Calculated properties

gallium arsenide/In<sub>0.4375</sub>Al<sub>0.4375</sub>Ga<sub>0.125</sub>As<sub>0.3125</sub>P<sub>0.6875</sub> heterojunction on a (001) GaAs substrate; HSE06 + SOC; band offset CBM(In<sub>0.4375</sub>Al<sub>0.4375</sub>Ga<sub>0.125</sub>As<sub>0.3125</sub>P<sub>0.6875</sub>) − CBM(GaAs) 0.247 eV; band offset VBM(GaAs) − VBM(In<sub>0.4375</sub>Al<sub>0.4375</sub>Ga<sub>0.125</sub>As<sub>0.3125</sub>P<sub>0.6875</sub>) 0.483 eV; calculated band gap E<sub>g</sub> of GaAs 1.304 eV; calculated band gap E<sub>g</sub> of In<sub>0.4375</sub>Al<sub>0.4375</sub>Ga<sub>0.125</sub>As<sub>0.3125</sub>P<sub>0.6875</sub> 2.034 eV
substitutional S on the As site at the As-terminated Al(001)/GaAs(001) interface, impurity sheet density 1.56×10¹⁴ cm⁻²; r2SCAN (remark: an idealized interface; this method failed its lab check on Si and Ge); n-type SBH 0.14 eV; p-type Schottky barrier height 0.82 eV
P4/nmm LaSF(001) on F-43m SiC(110); r2SCAN+rVV10; interfacial work of separation 0.86 J m-2; shortest film–substrate distance 1.84 Å; interfacial dipole -0.71 eV
Pd(001) on NiSi(210) (MnP structure); r2SCAN+rVV10 (remark: this method failed its lab check); interfacial work of separation 3.96 J m-2; W<sub>adh</sub> (upper limit 2 × metal surface energy) 3.96 J m-2; contact angle θ 27 degrees
Pm-3m Ti<sub>3</sub>AlN(100)/Fd-3m dititanium carbide (100) stack; r2SCAN+rVV10; interfacial work of separation 4.46 J m-2; shortest film–substrate distance 2.00 Å; contact potential difference 0.04 eV
Hf in place of Ti at the interface of TiSi(101) on Si(001), 1.69×10¹⁴ per cm²; r2SCAN (remark: an idealized interface; this method failed its lab check); n-type SBH 0.43 eV; p-type Schottky barrier height 0.35 eV
germanium/Al<sub>0.875</sub>In<sub>0.125</sub>As heterojunction on a (110) Ge substrate; HSE06 + SOC (remark: this method failed a lab check: barrier for electrons); band offset CBM(In<sub>0.125</sub>Al<sub>0.875</sub>As) − CBM(Ge) 0.037 eV
YAg on Ge(111); r2SCAN with HSE06 band edges (remark: this method failed its lab check); n-SBH 0.30 eV; p-SBH 0.35 eV
tin monosulfide/MoSSe van der Waals heterostructure; r2SCAN+rVV10 with HSE06 band edges; band offset CBM(SnS) − CBM(MoSSe) 0.610 eV
sodium on an InGaP<sub>2</sub>(001) substrate; r2SCAN with HSE06 band edges (remark: this method failed a lab check: a barrier's change between two contacts on one III–V crystal; this method failed a lab check: a barrier's change between two nitrides or other such compounds on Si or Ge); n-SBH 0.64 eV; p-SBH 1.09 eV
Ir<sub>3</sub>Ba/a-SiO<sub>2</sub> interface; r2SCAN with HSE06 band edges (remark: a learned potential made the glass; doubtful); p-SBH 6.101 eV
crystalline Zr<sub>3</sub>AlC<sub>4</sub>/a-ZrO<sub>2</sub> interface, interfacial oxygen 2 nm⁻²; r2SCAN (remark: a learned potential made the glass; this method failed its lab check); gate electrode EWF 3.348 eV
Fm-3m chromium nitride (100) deposited on I-42d cadmium tin phosphide (100); r2SCAN+rVV10 with HSE06 band edges; band offset VBM(CrN) − VBM(CdSnP<sub>2</sub>) 0.05 eV; band offset CBM(CrN) − CBM(CdSnP<sub>2</sub>) 0.47 eV
Im-3m Cr(110) on P63/mmc WSe2(0001); r2SCAN+rVV10; shortest film–substrate distance 2.47 Å; interfacial dipole 0.66 eV
a-SiO<sub>2</sub>/largely crystalline HfO<sub>2</sub> stack with a dipole layer of 75% Sn/25% La oxide; r2SCAN with HSE06's opening (remark: a learned potential made the glass); calculated slab band gap 3.803 eV
HfSn on an InAlAs<sub>2</sub>(001) substrate; r2SCAN; specific interface energy γ<sub>i</sub> 0.45 J m-2